Simulation summary

[PBE+D3(BJ)] ordered In0.5Ga0.5Se in P1: volume = 24.1 Å³/atom
[DFT (LDA)] 1T-tin disulfide: volume = 21.6 Å³/atom
[PET-MAD-S 1.6+D3(BJ) (machine-learned potential)] Al2As2B3P3 in Cm: volume = 15.3 Å³/atom
[DFT-r2SCAN] ordered ZnSn0.5Ge0.5N2 in Pc: volume = 12.4 Å³/atom
[SevenNet-l3i5 (machine-learned potential)] BrClTi in P4/nmm: volume = 23.2 Å³/atom
[MACE-MPA-0 (machine-learned potential)] GeSb2Se3SnTe2 in Cm: volume = 30.6 Å³/atom
[MACE-MPA-0 (machine-learned potential)] CoMnNi in P3m1: volume = 10.9 Å³/atom
[DFT-PBE] Co4CuNi in Cm: volume = 11.0 Å³/atom
[MACE-MPA-0 (machine-learned potential)] CHfSiZr in Pmc21: volume = 14.4 Å³/atom
[SevenNet-l3i5 (machine-learned potential)] Ga2InP3 in Cm: volume = 22.6 Å³/atom
[PET-OMAD-S (machine-learned potential)] ordered Nb0.5Ta0.5 in Cmmm: volume = 17.6 Å³/atom
[DFT-r2SCAN] CN5Zr6 in C2/m: volume = 12.2 Å³/atom
[PET-OMAD-S (machine-learned potential)] AlRu2Ta in P4/mmm: volume = 14.3 Å³/atom
[DFT-PBEsol] Zn2SSe in P-4m2: volume = 20.7 Å³/atom
[PBE+D3(BJ)] NbS3SeW in Cm: volume = 18.4 Å³/atom
[DFT-PBEsol] ScInAl2N4 in P2/m: volume = 10.1 Å³/atom
[PET-OMat-S (machine-learned potential)] Sc2V in P-6m2: volume = 19.8 Å³/atom
[PET-OMat-S+D3(BJ) (machine-learned potential)] 3R-molybdenum diselenide in R3m: volume = 19.7 Å³/atom
[DFT (LDA)] C3GeSi3Sn in Pmm2: volume = 13.4 Å³/atom
[r2SCAN+rVV10] PbBr2 in Pnma: volume = 35.7 Å³/atom
[DFT-PBE] O2SeTeZn4 in P-42m: volume = 18.5 Å³/atom
[DFT-PBE] Ge3PbSi2 in I-4m2: volume = 25.2 Å³/atom
[DFT-PBEsol] AlIn2Sb3 in P3m1: volume = 32.8 Å³/atom
[DFT (LDA)] NbS3Se5W3 in Pm: volume = 19.1 Å³/atom